First-principles data

- gaseous TeF6, name: tellurium hexafluoride: ωB97M-V//ωB97X-D3(BJ) fluorine 2p content of the orbital vacated by vertical electron removal 100 %, √⟨r²⟩ of the orbital emptied upon vertical ionization 1.9 angstrom
- gaseous BaF2, name: barium difluoride: ωB97M-V//ωB97X-D3(BJ) fluorine 2p content of the orbital vacated by vertical electron removal 89 %, barium 5p content of the orbital vacated by vertical electron removal 8 %, √⟨r²⟩ of the orbital emptied upon vertical ionization 2.0 angstrom
- gaseous Hf(CF3)Cl3, name: trichloro(trifluoromethyl)hafnium: ωB97M-V//ωB97X-D3(BJ) fluorine 2p content of the orbital vacated by vertical electron removal 40 %, carbon 2p content of the orbital vacated by vertical electron removal 22 %, hafnium 5d content of the orbital vacated by vertical electron removal 15 %, carbon 2s content of the orbital vacated by vertical electron removal 10 %, portion of the vertically ionised orbital falling outside the shells occupied in the free atoms 5 %, √⟨r²⟩ of the orbital emptied upon vertical ionization 1.6 angstrom
- gaseous CF4, name: carbon tetrafluoride: ωB97M-V//ωB97X-D3(BJ) fluorine 2p content of the orbital vacated by vertical electron removal 100 %, √⟨r²⟩ of the orbital emptied upon vertical ionization 1.5 angstrom
- gaseous AlF3, name: aluminium trifluoride: ωB97M-V//ωB97X-D3(BJ) fluorine 2p content of the orbital vacated by vertical electron removal 100 %, √⟨r²⟩ of the orbital emptied upon vertical ionization 1.8 angstrom
- gaseous BHF2, name: difluoroborane: ωB97M-V//ωB97X-D3(BJ) fluorine 2p content of the orbital vacated by vertical electron removal 49 %, hydrogen 1s content of the orbital vacated by vertical electron removal 35 %, boron 2s content of the orbital vacated by vertical electron removal 7 %, boron 2p content of the orbital vacated by vertical electron removal 6 %, √⟨r²⟩ of the orbital emptied upon vertical ionization 1.4 angstrom
- gaseous PtF4, name: platinum tetrafluoride: ωB97M-V//ωB97X-D3(BJ) fluorine 2p content of the orbital vacated by vertical electron removal 50 %, platinum 5d content of the orbital vacated by vertical electron removal 49 %, √⟨r²⟩ of the orbital emptied upon vertical ionization 1.5 angstrom
- gaseous SnH3(CF3), name: trihydrido(trifluoromethyl)tin: ωB97M-V//ωB97X-D3(BJ) fluorine 2p content of the orbital vacated by vertical electron removal 36 %, tin 5p content of the orbital vacated by vertical electron removal 22 %, carbon 2p content of the orbital vacated by vertical electron removal 18 %, hydrogen 1s content of the orbital vacated by vertical electron removal 9 %, carbon 2s content of the orbital vacated by vertical electron removal 9 %, portion of the vertically ionised orbital falling outside the shells occupied in the free atoms 5 %